DFT results

We ran DFT (LDA) on a 2D sheet of MoHfW2S4Se4 (space group Pm) (N = 2 layers) and found that its density of electronic states g(E) within roughly 0.2 eV on either side of the Fermi level is 0.379 states/eV per atom.
When Al4CuRu (space group I422) is calculated with DFT (PBEsol), the density of electronic states g(E) within roughly 0.2 eV on either side of the Fermi level is 0.511 states/eV per atom.